DFT results

Within rev-vdW-DF2, Rh(111) with subsurface interstitial O (most favorable subsurface site in the top 2.15 Å for the most weakly adsorbed atom at a coverage of 10.6 O atoms per nm² (6 per supercell), the rest left on the surface) is found to have a vertical position of O above the clean surface's outermost atoms of -0.50 Å, an O–Rh nearest-neighbour distance of 1.91 Å, a distance between O and its nearest O neighbour in the adsorbed layer of 2.60 Å and a Bader effective charge of O of -0.84 e. Within r2SCAN meta-GGA, a Zn atom (bonded to 4 O; 3.88 Å from the defect) at an O vacancy (charge +2; the missing O was bonded to 1 In, 1 Ga and 1 Zn; nearest metals Zn at 2.3 Å, In at 2.6 Å, Ga at 2.7 Å, Zn at 3.2 Å and In at 3.4 Å) in amorphous InGaZnO<sub>4</sub> (remark: such values missed their lab check; a learned potential made the glass; the sign means little, as η is near 1) is found to have a ⁶⁷Zn NQCC (C_Q) of -21.6 MHz and an EFG asymmetry parameter η of 0.90. An O atom (neighbours Ga at 1.83 Å (which has 4 O), Zn at 2.04 Å (4 O), In at 2.13 Å (5 O), Zn at 2.32 Å (4 O); 2.01 Å from the defect) at an O vacancy (charge +2; the missing O was bonded to 1 In, 1 Ga and 2 Zn; nearest metals Zn at 1.9 Å, In at 2.4 Å, Zn at 2.8 Å, Ga at 2.8 Å and Ga at 3.6 Å) in amorphous In-Ga-Zn oxide (In:Ga:Zn = 2:1:1) was studied in LAK ΔSCF on r2SCAN geometries (remark: not checked against measurements; a learned potential made the glass; includes a lasting rearrangement of the glass; without the cell's charged background, about 0.2 eV higher per unit of positive charge), where its E<sub>B</sub>(O 1s) − ⟨E<sub>B</sub>(O 1s, defect-free film)⟩ equals 0.83 eV. Within transition-state theory on HSE06-D3(BJ)//r2SCAN+rVV10, the reaction SiMe2(NMe2)2 → SiMe2(NMe2)* + NMe2* (SiMe2(NMe2)2 = bis(dimethylamino)dimethylsilane) on amorphous Al<sub>2</sub>O<sub>3</sub> with 7.2 OH per 100 Å² of surface (1.11 nm² slab cell, gas phase at 10 Pa) (remark: r2SCAN+rVV10 missed its lab check on sticking probabilities; a product has no bond to the surface, and might desorb; one patch of a glass that a learned potential made; other bonds change too; the product can fall back, so it assumes a further step that takes 1 s; the saddle covers only part of the step; the slab has a lower form; with estimated vibrations) is found to have a log10(net TOF / s⁻¹) at 150 °C, without competing reactions of -10.2, a log10(net TOF / s⁻¹) at 250 °C, without competing reactions of -9.3, a log10(net TOF / s⁻¹) at 350 °C, without competing reactions of -8.7 and a log10(net TOF / s⁻¹) at 450 °C, without competing reactions of -8.3. An O atom (bonded to 1 In and 2 Ga; 2.83 Å from the defect) at an O vacancy holding two H (charge 0; as two H on metals; the missing O was bonded to 1 In, 2 Ga and 1 Zn; nearest metals Zn at 1.9 Å, Ga at 2.0 Å, In at 2.2 Å, Ga at 3.0 Å and Ga at 3.2 Å) in amorphous mixed oxide of indium, gallium and zinc in the atomic proportions 1:2:1 was studied in r2SCAN meta-GGA (remark: not checked against measurements; a learned potential made the glass; includes a lasting rearrangement of the glass; with the core hole its sign may differ), where its initial-state O 1s binding energy relative to the average for oxygen in the defect-free film equals -0.14 eV and its change in the atom's initial-state O 1s binding energy on introducing the defect equals 0.00 eV. Within RPBE ΔSCF on r2SCAN+rVV10 geometries, a surface Ru atom (bonded to 9 Ru, and to Cl of the adsorbate; 1.2 Å below the adsorbate-free surface's top heavy atom; one of 2 alike) beside reacted PCl3 (split into ClP (on O and Ru) and 2 × Cl (on Ru)) on (0001) face of ruthenium with 25% of its hcp hollows filled by oxygen in a 2×2 superstructure (adsorbed at an areal density of 0.99/nm²) (remark: its lab check passed, but had no case like this; other products may be lower) is found to have a BE(Ru 3d5/2) relative to the Fermi edge with single-line experimental calibration of 279.58 eV and a Ru 3d5/2 binding energy shift relative to the substrate peak of -0.42 eV. Within r2SCAN+rVV10, pseudomorphic Rh on bare TiN(111), ending in Ti (2 monolayers) (remark: the slab's magnetism may be an artefact) is found to have an E<sub>vac</sub> − E<sub>F</sub> of 4.77 eV, a shortest distance between the first layer and substrate Ti atoms of 2.63 Å, a mean Bader charge per first-layer atom of -0.62 e, a size of the outermost atomic layer's Hirshfeld spin moment, per atom of 1.34 μ_B and a d-band center of the top layer relative to the Fermi level of -1.52 eV. Within DFT-LDA, rutile-phase TiO<sub>2</sub> containing 2 La in place of Ti and 1 vacant O site per 12 formula units (minimum-energy configuration among those examined, no residual stress, sp. gr. P1, rutile parent-cell axes (a ≤ b)) (remark: the same calculation in PBEsol on the r2SCAN+rVV10 structure missed its lab check; the rutile cell is probably only metastable; the rutile cell is partly reconstructed; the rutile cell can't hold a distortion that may lower it) is found to have an a-axis high-frequency permittivity ε<sub>∞</sub> of 5.97, an ε^∞_bb of 6.29 and a high-frequency dielectric constant along c of 6.54. Pt(MeCp)Me3 adsorbed on Ir(111), with a quarter layer of O in fcc hollows (2×2) (intact molecule, surface coverage 0.98 nm^-2) was studied in rev-vdW-DF2, where its shortest adsorbate–surface C–Ir distance equals 2.28 Å. Co-doped Ta(110) (one substitutional Co in the topmost layer) was studied in r2SCAN+rVV10 on rescaled rev-vdW-DF2 geometries (remark: the same calculation in rev-vdW-DF2 missed its lab check on pure metals; a lower magnetic state may have been missed; reference state: a lower magnetic state may have been missed), where its E<sub>segr</sub> from a like site at 4.6 Å depth to this site (negative if exothermic) equals -0.20 eV. Within scalar-relativistic LDA, an isolated neutral S–Ru atom pair (lowest state found, referenced to the free atoms) (remark: not checked against measurements) is found to have an E<sub>int</sub> at R = 0.25 Å of 7619.3 eV, an E<sub>int</sub> at R = 0.3 Å of 5021.9 eV, an E<sub>int</sub> at R = 0.35 Å of 3494.8 eV, an E<sub>int</sub> at R = 0.4 Å of 2456.6 eV, an E<sub>int</sub> at R = 0.45 Å of 1750.0 eV and an E<sub>int</sub> at R = 0.5 Å of 1281.5 eV. the aqueous equilibrium [Ni(OH)3(H2O)3]⁻ ⇌ [Ni(OH)4(H2O)]²⁻ + H2O + H⁺ was studied in ωB97M-V/SMD//B3LYP-D4 with 12 explicit outer waters (remark: this method missed its lab check; the method's mean absolute error on like measurements is 1.6 log units), where its pK_a at 25 °C equals 15.2 and its standard reaction Gibbs energy at 25 °C equals 86.9 kJ/mol. a Ga dangling bond (backed by two As and one O) near the interface of Al2O3 on cation-terminated In0.5Ga0.5As(001) (0.5 Å into the In0.5Ga0.5As from interface 2, the lower cation-terminated (001) face of In0.5Ga0.5As against Al2O3, total charge 0, reaction: Ga• + HCl → Ga-Cl + H) was studied in HSE06 hybrid DFT (remark: one path at one site in one model; the dangling bond's spin starts on another atom; the released atom ends up bonded, not free; the products have a lower arrangement; not checked against measurements), where its activation energy for the reverse reaction, E<sub>a</sub>,r equals 1.22 eV and its energy change of the reaction (products minus reactants) equals -1.09 eV. the reaction WCl<sub>5</sub>(NH<sub>2</sub>)(g) → WCl<sub>5</sub>(g) + NH<sub>2</sub>(g) was studied in PBE0-D3(BJ)//ωB97X-D3(BJ) (remark: not checked against measurements), where its bond dissociation energy at 0 K equals 2.25 eV. Within r2SCAN meta-GGA, substitutional tin (Sn_Ga) with additional hydrogen near the a-Al<sub>2</sub>O<sub>3</sub>/a-InGaZnO<sub>4</sub> heterointerface (d<sub>int</sub> = 0.6 Å (in a-InGaZnO<sub>4</sub>, from interface #1)) (remark: one site in one model; includes a wider rearrangement of the stack; not checked against measurements) is found to have a binding energy of H relative to a free H atom (positive if bound), charge state +1 before and after binding of 1.91 eV. Within BEEF-vdW on rescaled rev-vdW-DF2 geometries, Sb_Ni in NiAl(110) (Al/Ni-terminated, site depth 2.1 Å) (remark: the same calculation in rev-vdW-DF2 missed its lab check on pure metals; metastable, as a structure with a displaced host atom lies over 1 eV lower) is found to have a formation energy of substitutional Sb on the Ni site relative to SbH<sub>3</sub>(g) − 3/2 H<sub>2</sub>(g) and ferromagnetic Ni(s) of 1.89 eV and an E<sub>segr</sub> from a like site at 4.2 Å depth to this site (negative if exothermic) of -0.85 eV. Ru_3 on clean monoclinic ZrO<sub>2</sub>(-111) (putative global minimum, unreacted with the surface) was studied in r2SCAN+rVV10 (remark: this method missed its lab check; rests on an intact structure that is metastable against reacting with the surface; its magnetic state differs between methods), where its energy gain per atom on clustering of isolated adatoms (positive if clustering is favourable) equals 1.07 eV and its binding energy of one atom to the rest of the adsorbed cluster, relative to an isolated adatom (positive if bound) equals 1.65 eV. interstitial In in amorphous W<sub>2</sub>N (initially placed in the largest voids and relaxed, averaged over sites) was studied in r2SCAN meta-GGA (remark: a learned potential made the glass), where its electrons lost by In at its resting site (Bader analysis) equals 0.53 e, its atoms-in-molecules (AIM) volume of In at its stable site equals 16.8 Å^3, its local magnetic moment of In in the relaxed position equals 0.0 μ_B and its first-neighbour distance of the In atom at its local energy minimum equals 2.40 Å. a short-circuited Pt(111)/wurtzite Al<sub>0.67</sub>Sc<sub>0.33</sub>N(0001)/Pt(111) capacitor (8 cation planes thick, ordered alloy with zigzag chains of the rarer cation, fcc Pt strained to fit the film, abrupt single-domain model, with 2/3 N added for each outermost cation at its top interface, at the bottom electrode) was studied in r2SCAN+rVV10 (remark: this method missed its lab check; an electrode reconstructed; includes any change in the interface's bonding), where its switching-induced shift of the electron injection barrier (P away from minus toward the electrode) equals -0.32 eV, its electron barrier for polarization away from the electrode minus that for polarization toward it, with the difference scaled to a thick film equals -0.32 eV and its eff. screening length equals -0.013 Å. the gas-phase dissociative electron attachment e⁻ + Te(NHMe)2 → Te(NHMe) + NHMe⁻ was studied in B2GP-PLYP-D3(BJ)//ωB97X-D3(BJ) (remark: not checked against measurements), where its minimum energy thermochemically required for the reaction at 0 K equals 1.64 eV. Cu replacing Si in zinc-blende Si<sub>0.5</sub>Ge<sub>0.5</sub> (an ordered alloy, charge -2, spin 1/2, about Cs symmetry, nucleus: Cu with 4 Ge at 2.32 to 2.36 Å, part of the defect, 2.36 Å from the atom with the most spin) was studied in PBEsol on HSE06 geometries (remark: not checked against measurements), where its ⁶³Cu quadrupole coupling constant C<sub>Q</sub> equals -30.8 MHz. the aqueous cleavage of the Si-O bond of SiF3-OPO(OH)2 (a cluster model of phosphosilicate glass) by F⁻ (3 further explicit waters, etchant at 1 mol/L, associative path) was studied in ωB97M-V/SMD//B3LYP-D4 (remark: this method missed its lab check), where its ΔE‡_elec(gas) contribution to ΔG‡ (25 °C) equals 52.6 kJ/mol, its continuum solvation contribution to ΔG‡ at 25 °C equals -3.1 kJ/mol, its zero-point energy contribution to the Gibbs free energy of activation at 25 °C equals -12.0 kJ/mol, its ΔH<sub>therm</sub> contribution to ΔG‡(25 °C) equals -1.2 kJ/mol and its entropic contribution (−TΔS‡) to the Gibbs free energy of activation at 25 °C equals 0.8 kJ/mol. Within DFT (PBEsol), Ru-site S at the [1-10] symmetric tilt Σ3 (112) grain boundary in CsCl-type RuAl (one impurity atom per 0.87 nm²) (remark: not checked against measurements) is found to have a Rice-Wang change in cleavage work per impurity atom (negative when embrittling), impurity at its minimum-energy site on either cleaved surface of -3.11 eV. Within HSE06 hybrid DFT, polar orthorhombic (Pca21) HfO2 with La on 3.12% of the cation sites and F on 1.56% of the anion sites (stress-free, one quasi-random Hf31LaO63F cell) (remark: not checked against measurements) is found to have an a lattice parameter of 5.260 Å, a b of 5.059 Å and a unit-cell edge c of 5.085 Å. (Ca, Zr)-codoped w-AlN with Ca on 16.7% and Zr on 16.7% of cation sites (single-domain (0001) epitaxial film, -2% biaxial strain, alloy modeled by one Al<sub>32</sub>Ca<sub>8</sub>Zr<sub>8</sub>N<sub>48</sub> SQS) was studied in DFT (PBEsol) (remark: not checked against measurements), where its e33 equals 1.43 C m⁻², its e31 equals -0.86 C m⁻², its e15 equals -0.52 C m⁻² and its substrate-clamped piezoelectric coefficient (e<sub>31</sub>,f) equals -1.57 C m⁻². The (110) surface of ZrC [Fm-3m] (16.7 Å slab, relaxed in the 1×1 cell, cut between atomic planes 1.67 Å apart, with Zr and C outermost on both sides, for the C atom 1.47 Å below the outermost atom) was studied in r2SCAN meta-GGA, where its outward displacement from the ideal bulk position equals 0.10 Å, its lateral displacement relative to the bulk-terminated position equals 0.00 Å, its Bader effective charge Q equals -1.99 e and its nearest C–Zr separation equals 2.196 Å. wurtzite GaN with Sc on 41.7% of the cation sites ((0001) film at -3% biaxial strain, one quasi-random Ga28Sc20N48 cell, uniform polarization reversal through the layered hexagonal structure) was studied in r2SCAN+rVV10, where its average volume per cation in the transition-state structure equals 23.32 Å^3, its c/a at the transition state equals 1.594 and its calculated bandgap (at the transition state) equals 2.7 eV. PdSc [Pm-3m, cubic] (r2SCAN-relaxed structure) was studied in HSE06 + Boltzmann transport with a constant mean free path (remark: not checked against measurements), where its orbital magnetoresistance with the field perpendicular to the current (three-axis average, field × mean free path = 100 T nm) equals 0.46 %, its orbital magnetoresistance with the field perpendicular to the current (three-axis average, field × mean free path = 1000 T nm) equals 14 %, its orbital Δρ/ρ (B ∥ I, three-axis average, Bℓ = 100 T nm) equals 0.30 % and its orbital Δρ/ρ (B ∥ I, three-axis average, Bℓ = 1000 T nm) equals 8.6 %. Within TASK on r2SCAN+rVV10 geometries, 2H-phase MoSe<sub>2</sub> (P63/mmc) with 6.25% substitution of Cl for Se (dopant density 2.0×10²¹ cm⁻³) (layered crystal in bulk form, neutral dopant superlattice, r2SCAN+rVV10 cell parameters of the undoped host, SOC excluded) (remark: not checked against measurements; its carriers are neither clearly free nor bound) is found to have a total moment μ<sub>tot</sub> per dopant of 0.98 μ_B, a Cl local moment of 0.04 μ_B and a magnetic moment μ<sub>NN</sub> on the neighbors of Cl of 1.26 μ_B. O trapped at a vacancy of Co in CoAl [Pm-3m] (O next to 1 Co and 4 Al) was studied in r2SCAN meta-GGA (remark: not checked against measurements; run without spin, though r2SCAN would give the crystal moments), where its binding energy E<sub>b</sub> between the vacancy and the O interstitial (zero-point vibrations omitted, positive if binding is favourable) equals 2.14 eV and its interstitial O–vacancy binding energy including zero-point energy (positive = attractive) equals 2.14 eV. The complex formed by C replacing N and a N vacancy in sinoite (Si<sub>2</sub>N<sub>2</sub>O) (charge +3, spin 1/2, about C1 symmetry, nucleus: Si with 1 O at 1.62 Å, 2 N at 1.70 to 1.73 Å and 1 C at 1.85 Å, 1.85 Å from the atom with the most spin) was studied in HSE06 hybrid DFT (remark: the isotropic part lacks core polarization), where its ²⁹Si Fermi contact term equals 29.1 MHz and its A<sub>dip</sub>(²⁹Si) (A∥ = A<sub>iso</sub> + 2A_dip) equals -0.49 MHz. The reaction B2H6(g) → BH3* + BH3(g) (dissociative adsorption) at two bonded surface atoms (bare Si and bare Si) on otherwise H-saturated Si(110) (in-plane supercell area 1.25 nm²) was studied in r2SCAN+rVV10 (remark: this method missed its lab check on barriers; the products lie above the transition state; the saddle covers only part of the step), where its activation barrier relative to the adsorbed state equals 0.23 eV, its TS energy vs. separated reactants equals -0.11 eV and its energetic span of the reaction path, desorption included (largest rise from any state to a later one) equals 0.59 eV.